r²SCAN+rVV10 gives HfSbSiSe6 (P-1) an average volume per atom of 28.3 Å3/atom.
r²SCAN+U predicts that orthorhombic CdMn3Ti2O8 (C2221, orthorhombic) has an average volume per atom of 12.0 Å3/atom.
r²SCAN+rVV10 gives monoclinic MoMn3AlAs4 (Cm, monoclinic) an average volume per atom of 17.8 Å3/atom.
r2SCAN predicts that Fe7Ge (I4/mmm) has an average volume per atom of 12.1 Å3/atom.
r2SCAN gives tetragonal LaHfCoSi (P4/nmm, tetragonal) an average volume per atom of 23.1 Å3/atom.
r2SCAN gives rhombohedral La2Si2Sb (R-3m, rhombohedral) an average volume per atom of 26.8 Å3/atom.
r2SCAN predicts that Ti4Si (C2/m) has an average volume per atom of 16.2 Å3/atom.
r²SCAN+rVV10 predicts that orthorhombic ZnZrTe3 (Pnma, orthorhombic) has an average volume per atom of 29.7 Å3/atom.
r²SCAN+U gives Ba2FeCrO5 (P-6m2) an average volume per atom of 15.9 Å3/atom.
r2SCAN gives cubic Fe3CoN (Pm-3m, cubic) an average volume per atom of 10.7 Å3/atom.
r2SCAN gives trigonal MgGa2TiO6 (P-3m1, trigonal) an average volume per atom of 12.7 Å3/atom.
r2SCAN predicts that hexagonal Fe3Ni17Ge4 (P-62m, hexagonal) has an average volume per atom of 11.1 Å3/atom.
r2SCAN gives Fe3CoAl4 (P4/mmm) an average volume per atom of 12.3 Å3/atom.
r2SCAN predicts that In2HfO5 (Cmcm) has an average volume per atom of 14.3 Å3/atom.
r²SCAN+rVV10 gives monoclinic Y2C3Sb (C2/m, monoclinic) an average volume per atom of 18.2 Å3/atom.
r²SCAN+rVV10 predicts that tetragonal Zn2ZrS4 (P4122, tetragonal) has an average volume per atom of 20.0 Å3/atom.
r²SCAN+rVV10 predicts that rhombohedral NbAl2C3 (R-3m, rhombohedral) has an average volume per atom of 11.2 Å3/atom.
r2SCAN predicts that triclinic NaRh2NbO6 (P1, triclinic) has an average volume per atom of 11.2 Å3/atom.
r²SCAN+U gives monoclinic Ca3Ti2O6 (C2/m, monoclinic) an average volume per atom of 12.8 Å3/atom.
r2SCAN predicts that monoclinic Ba3Sn3Bi4 (P21/m, monoclinic) has an average volume per atom of 37.7 Å3/atom.
r2SCAN predicts that hexagonal Sc2CrFe3 (P63/mmc, hexagonal) has an average volume per atom of 15.1 Å3/atom.
r²SCAN+rVV10 gives monoclinic CoGaNbS4 (P2/m, monoclinic) an average volume per atom of 17.1 Å3/atom.
r²SCAN+rVV10 predicts that orthorhombic HfP2Se7 (Fmmm, orthorhombic) has an average volume per atom of 26.5 Å3/atom.
r2SCAN gives ScTa3N6 (C2) an average volume per atom of 12.5 Å3/atom.